{"compound": "GeSe2", "space_group": "I-42d", "method": "evGW@r2SCAN", "median energy of the optical transitions [eV]": 6.364}
{"compound": "Ga2GeTe", "space_group": "R-3m", "method": "GAM", "density of states within about 0.4 eV of the Fermi level [states/eV per atom]": 0.475}
{"compound": "SrNi2Ge", "space_group": "R-3m", "method": "HSE06", "computed band gap [eV]": 0.00}
{"compound": "Ca4Pt4ZnCd", "space_group": "Pmmm", "system": "1 + 1 superlattice", "method": "LDA", "density of states within about 0.4 eV of the Fermi level [states/eV per atom]": 0.391}
{"compound": "MgPbSeTe", "space_group": "P6_3mc", "method": "SG4", "formation energy [eV per atom]": -0.60}
{"compound": "Ge2N4OSSi2", "space_group": "Cm", "system": "1 + 1 superlattice", "method": "r2SCAN", "computed band gap [eV]": 3.72}
{"compound": "Au2Cu", "space_group": "Cmcm", "method": "mBEEF", "computed band gap [eV]": 0.00}
{"compound": "ordered In0.5Ga0.5P", "space_group": "P-42_1m", "system": "2 + 2 superlattice", "method": "GFN1-xTB (tight binding)", "volume [Å³ per atom]": 25.4}
{"compound": "Bi4SSeTe", "space_group": "R-3m", "system": "2 + 2 superlattice", "method": "HSE06+D3(BJ)", "formation energy [eV per atom]": -0.28}
{"compound": "CPY10", "space_group": "R-3m", "system": "1 + 1 superlattice", "method": "LDA", "density of states within about 0.4 eV of the Fermi level [states/eV per atom]": 1.307}
{"compound": "Ca2CdGa6Li", "space_group": "P-4m2", "system": "1 + 1 superlattice", "method": "OFR2", "computed band gap [eV]": 0.00}
{"compound": "BiSnTe3", "space_group": "P2_1/m", "method": "rev-vdW-DF2", "density of states within about 0.4 eV of the Fermi level [states/eV per atom]": 0.497}
{"compound": "Al2Co2CuIn2Ni", "space_group": "Pmm2", "system": "1 + 1 superlattice", "method": "HSE06", "net magnetic moment [μB per atom]": 0.34}
{"compound": "BaSSeSr2Te", "space_group": "P1", "system": "1 + 1 superlattice", "method": "MACE-MPA-0+D3(BJ) (machine-learned potential)", "shear modulus (Hill average) [GPa]": 25.20, "Young's modulus (Hill average) [GPa]": 62.44, "highest zone-centre vibration of the computed cell [cm⁻¹]": 201.4, "Poisson's ratio (Hill average)": 0.239, "longitudinal speed of sound in a polycrystal [km/s]": 3.996, "transverse speed of sound in a polycrystal [km/s]": 2.341}
{"compound": "AlPtW", "space_group": "P4/nmm", "method": "r2SCAN", "density of states within about 0.4 eV of the Fermi level [states/eV per atom]": 0.421}
{"compound": "Au2BaP2Sr", "space_group": "I-4m2", "system": "1 + 1 superlattice", "method": "PBEsol", "formation energy [eV per atom]": -0.86}